{"formula": "orthorhombic BaAg2SiO3Se", "sg": "Cmm2, #35", "xc": "MS-B86bl", "theoretical lowest direct bandgap [eV]": 0.755}
{"formula": "La3Cu2Sn4", "sg": "C2/m", "xc": "DFT (r2SCAN)", "volume per atom [A^3/atom]": 26.7}
{"formula": "KHgO", "sg": "C2/m", "xc": "DFT (PBEsol)", "density [g/cm^3]": 5.711, "mean distance to the closest neighbouring atom [Å]": 2.397, "lattice parameter a [Å]": 16.45, "unit-cell parameter b [Å]": 3.521, "c-axis lattice parameter [Å]": 5.428, "conventional unit-cell parameter β [degrees]": 108.9}
{"formula": "orthorhombic ordered Sc0.6In0.4N", "sg": "Immm, #71", "xc": "DFT (r2SCAN)", "harmonic mean of the directional hole effective masses [mₑ]": 0.555}
{"formula": "AuGaCl4", "sg": "P-1", "xc": "rev-vdW-DF2", "conduction-band effective mass [mₑ]": 0.62}
{"formula": "InAl2NAs2", "sg": "P3m1", "case": "on the lattice of InGa2NAs2", "xc": "OFR2", "theoretical E_g [eV]": 0.00}
{"formula": "rhombohedral CuPdSn6", "sg": "R-3, #148", "xc": "DFT (r2SCAN)", "lowest zone-centre optic mode frequency (negative when imaginary) [cm⁻¹]": 41.68}
{"formula": "tetragonal Pd2NiGa", "sg": "P4/mmm, #123", "xc": "MS-B86bl", "volume per atom [A^3/atom]": 13.5}
{"formula": "Mn2Ni3", "sg": "I4/mmm", "xc": "MACE-MPA-0 (machine-learned potential)", "remark": "not the ground state; doubtful: it relaxed to a cell whose proportions differ from the given one's by over 8%", "volume per atom [A^3/atom]": 12.1}
{"formula": "Tl2YBiS4", "sg": "P-1", "xc": "PET-OMAD-S (machine-learned potential)", "volume per atom [A^3/atom]": 24.9}
{"formula": "hexagonal Sc3RuIr2Al3", "sg": "P-62m, #189", "xc": "DFT (PBEsol)", "volume per atom [A^3/atom]": 16.4}
{"formula": "tetragonal HfAuSi2", "sg": "P4/nmm, #129", "xc": "MS0", "ΔH_f [eV per atom]": -0.26}